Computed values

Q: What does PBEsol+DMFT give for a two-dimensional structure of GaRhSe$_3$ (No. 11) (1 layer thick)?
A: The largest persistent d-electron local moment in the paramagnet is 0.000 μ_B and the max. instantaneous d moment is 1.165 μ_B.

Q: What does PBEsol+DMFT give for FeMnBaP$_2$ (No. 119)?
A: The largest persistent d-electron local moment in the paramagnet is 2.210 μ_B and the max. instantaneous d moment is 2.820 μ_B.

Q: What does PBEsol+DMFT give for Co$_5$CrAs (No. 123)?
A: The largest persistent d-electron local moment in the paramagnet is 0.523 μ_B and the max. instantaneous d moment is 2.116 μ_B.

Task: estimate the PBEsol+DMFT result for a neutral Fe vacancy in MgFePO5 (P1) (32-atom cell).
Answer: largest persistent d-electron local moment in the paramagnet 3.860 μ_B and max. instantaneous d moment 3.965 μ_B